DFT results

Formula & Case & Method & Remark & Core-level Zr 3d5/2 binding energy (from the vacuum level of the adsorbate-free surface, calibrated to one measured line) [eV] \\
\hline
(-111)-oriented monoclinic ZrO2 after surface hydroxylation (4.5 × 10¹⁴ OH/cm² in bridging sites) & surface Zr atom (bonded to 6 O; 1.4 Å below the adsorbate-free surface's top heavy atom) beside intact adsorbed acetone, at a coverage of 0.75/nm² & r²SCAN ΔSCF on r²SCAN+rVV10 geometries & its lab check passed, but had no case like this; its calibration, in a metal, may not carry over; a bond of the surface opens; less sure for a transition metal in a compound & 186.47 \\